Calculated properties

| Compound | Symmetry | Theory | Remark | Calculated band gap [eV] | measured |
|---|---|---|---|---|---|
| Cs2CoCl4 | Pnma | r2SCAN+U+rVV10 | - | 3.66 | - |
| ZnMgK2Sb2 | P-4m2 | HSE06 hybrid DFT | - | 0.79 | - |
| CsLaBr4 | R-3m | HSEsol | - | 5.09 | - |
| Tl2MoO4 | C2 | r2SCAN meta-GGA | - | 3.51 | - |
| Ta3CN | P6_3mc | r2SCAN meta-GGA | - | 0.00 | - |
| InK3Br4 | I4/mmm | an optimally tuned hybrid with spin-orbit coupling | - | 4.04 | - |
| Sn3Pd2NiNd3 | P-62m | DFT (PBE) | 4f levels left out | 0.00 | - |
| LiI | F-43m | HSE06 hybrid DFT | - | 5.08 | LiI (rock salt, Fm-3m): band gap = 6.1 eV (mostly low-temperature values) |
| strontium superoxide | I4/mcm | r2SCAN meta-GGA | - | 0.30 | - |
| Sn2SrP2 | R-3m | r2SCAN meta-GGA | - | 0.00 | - |
| WNa4O5 | I4 | HSE06 hybrid DFT | - | 5.22 | - |
| Ag3FrS2 | P-3m1 | HSEsol | - | 2.91 | - |
| RbH2AsO4 | Fdd2 | HSE06 hybrid DFT | - | 6.05 | - |
| Cs2TlSrBr5 | P-1 | r2SCAN meta-GGA | - | 4.31 | - |
| Co2FeP6 | P2_1/c | HSE06 hybrid DFT | - | 1.01 | - |
| Hf4YC5 | I4/m | r2SCAN meta-GGA | - | 0.00 | - |